Calculated properties

ordered PbHf0.5Zr0.5O3 in I4mm (+1% biaxial strain in the (110) plane) was studied in DFT (r2SCAN) (remark: doubtful), where its hole effective mass (harmonic mean over directions) equals 0.600 m_e. Within WC, ordered SrZr0.5Ti0.5O3 in P4/mmm (at 3 GPa) (remark: doubtful) is found to have a hole effective mass (harmonic mean over directions) of 1.237 m_e. M'-YTaO4 in P2/c (+2% biaxial strain in the (010) plane) was studied in DFT (PBEsol), where its hole effective mass (harmonic mean over directions) equals 1.855 m_e. Measurements on unstrained SiC (6H, P63mc) find a hole mass of 1 m_e (single overall value). Within revTPSS, 15R-SiC (+1.2% biaxial strain in the (0001) plane) is found to have a hole effective mass (harmonic mean over directions) of 0.522 m_e, an E_strain of 5.226 meV atom⁻¹ and an average in-plane stress (tensile positive) of 6.860 GPa. SbTaN2O in Fmmm was studied in SCAN, where its hole effective mass (harmonic mean over directions) equals 0.130 m_e. AuBr in P4_2/ncm (+2.4% biaxial strain in the (001) plane) was studied in r2SCAN+D3(BJ), where its hole effective mass (harmonic mean over directions) equals 0.668 m_e, its E_strain equals 2.320 meV atom⁻¹ and its average in-plane stress (tensile positive) equals 0.535 GPa. tetragonal TiPbO3 (-0.8% biaxial strain in the (110) plane) was studied in DFT (LDA), where its hole effective mass (harmonic mean over directions) equals 0.427 m_e, its E_strain equals 1.124 meV atom⁻¹ and its average in-plane stress (tensile positive) equals -1.888 GPa. Within optB88-vdW, GeSi2O6 in C222 (+2% biaxial strain in the (100) plane) (remark: doubtful) is found to have a hole effective mass (harmonic mean over directions) of 2.748 m_e. Mg5S3Se2 in R3m was studied in DFT (PBEsol), where its hole effective mass (harmonic mean over directions) equals 0.702 m_e. Within GFN1-xTB (tight binding), ordered W0.5Mo0.5S1.5Se0.5 in Cm (-2% biaxial strain in the (100) plane) is found to have a hole effective mass (harmonic mean over directions) of 1.619 m_e. InGaAlP3 in Cm (+1% uniaxial strain along [010]) was studied in PBE+D3(BJ), where its hole effective mass (harmonic mean over directions) equals 0.245 m_e. ordered Sc0.5In0.5N in Fd-3m was studied in DFT (LDA), where its hole effective mass (harmonic mean over directions) equals 0.626 m_e. Within DFT (PBEsol), Lu2ZnO4 in I4/mmm is found to have a hole effective mass (harmonic mean over directions) of 0.699 m_e. In experiments on unstrained TiO2 (anatase, I41/amd), the hole mass is 0.8 m_e. rutile TiO2 in P4_2/mnm (+2.4% biaxial strain in the (110) plane, other dimensions held) was studied in GFN1-xTB (tight binding), where its hole effective mass (harmonic mean over directions) equals 0.849 m_e, its E_strain equals 12.22 meV atom⁻¹ and its average in-plane stress (tensile positive) equals 8.301 GPa. SnHfSr2O6 in C2/m was studied in DFT (PBE) (remark: doubtful), where its hole effective mass (harmonic mean over directions) equals 2.101 m_e. ordered LiTa0.5Nb0.5O3 in C2 (-1% biaxial strain in the (100) plane) was studied in DFT (LDA) (remark: doubtful), where its hole effective mass (harmonic mean over directions) equals 1.396 m_e. Sn2GeSiO8 in Cmm2 (-2.4% biaxial strain in the (010) plane) was studied in DFT (PBEsol), where its hole effective mass (harmonic mean over directions) equals 1.448 m_e, its E_strain equals 24.16 meV atom⁻¹ and its average in-plane stress (tensile positive) equals -15.93 GPa. NaHZnSiO4 in P2_12_12_1 was studied in PBE+D3(BJ), where its hole effective mass (harmonic mean over directions) equals 2.131 m_e. SnCdSe2 in R3m was studied in DFT (r2SCAN), where its hole effective mass (harmonic mean over directions) equals 0.704 m_e. Within GFN1-xTB (tight binding), ordered MoS0.5Se1.5 in P3m1 (remark: doubtful: it relaxed to a cell whose proportions differ from the given one's by over 8%) is found to have a hole effective mass (harmonic mean over directions) of 1.375 m_e. ZnSnO2 in P4mm was studied in PBE+D3(BJ) (remark: doubtful), where its hole effective mass (harmonic mean over directions) equals 1.107 m_e. Within DFT (PBE), ordered SnGe0.5Si1.5N4 in Pm (+2.25% shear strain between [010] and [100]) (remark: doubtful) is found to have a hole effective mass (harmonic mean over directions) of 1.586 m_e. WMoSSe3 in P3m1 (+2% uniaxial strain along [11-20], other dimensions held) was studied in GFN1-xTB (tight binding), where its hole effective mass (harmonic mean over directions) equals 0.683 m_e, its E_strain equals 3.537 meV atom⁻¹ and its uniaxial normal stress (compression negative) equals 2.939 GPa. Within DFT (PBEsol), GeBi2Sb2S7 in P3m1 is found to have a hole effective mass (harmonic mean over directions) of 0.406 m_e.